With HSE06, we obtain for ScInS2 (space group R3m) (-3.6% biaxial strain in the (0001) plane) an out-of-plane strain ε⊥ for the (0001) orientation of 1.547 %.
Calculations on InAlP2 (space group P3m1) (+1.5% biaxial strain in the (0001) plane) with r2SCAN yield an out-of-plane strain ε⊥ for the (0001) orientation of -0.699 %.
Calculations on trigonal ScAl3N4 (space group P3m1) (under biaxial strain of -1% in the (0001) plane) with r2SCAN yield an out-of-plane strain ε⊥ for the (0001) orientation of 0.710 %.
With r2SCAN, we obtain for rhombohedral Ti2Pd2GeSi (space group R3m) (under biaxial strain of -1.2% in the (0001) plane) an out-of-plane strain ε⊥ for the (0001) orientation of 0.913 %.
Calculations on trigonal Mo2CrS2Se4 (space group P3m1) (under biaxial strain of -1% in the (0001) plane) with r²SCAN+rVV10 (remark: not the ground state; doubtful) yield an out-of-plane strain ε⊥ for the (0001) orientation of 0.604 %.
With r²SCAN+D3(BJ), we obtain for trigonal In3Ga5Se5S3 (space group P3m1) (under biaxial strain of +0.75% in the (0001) plane) an out-of-plane strain ε⊥ for the (0001) orientation of -0.498 %.
With r2SCAN, we obtain for rhombohedral Ni2PtAg3Bi6 (space group R-3) (under biaxial strain of +0.5% in the (0001) plane) an out-of-plane strain ε⊥ for the (0001) orientation of -0.538 %.
With HSE06+D3, we obtain for trigonal Ca2In2S5 (space group P-3m1) (under biaxial strain of -0.8% in the (0001) plane) an out-of-plane strain ε⊥ for the (0001) orientation of 0.622 %.
With r2SCAN, we obtain for rhombohedral ScInN2 (space group R-3m) (under biaxial strain of +1.6% in the (0001) plane) an out-of-plane strain ε⊥ for the (0001) orientation of -0.829 %.
Calculations on CdI2-type silicon disulfide (under biaxial strain of -1.5% in the (0001) plane) with HSE06+D3 yield an out-of-plane strain ε⊥ for the (0001) orientation of 0.436 %.
With r²SCAN+D3(BJ), we obtain for trigonal TiSnS4 (space group P-3m1) (under biaxial strain of +1.5% in the (0001) plane) an out-of-plane strain ε⊥ for the (0001) orientation of -0.992 %.
Calculations on hexagonal dihafnium sulfide (space group P6_3/mmc) (under biaxial strain of +0.75% in the (0001) plane) with r2SCAN yield an out-of-plane strain ε⊥ for the (0001) orientation of -0.471 %.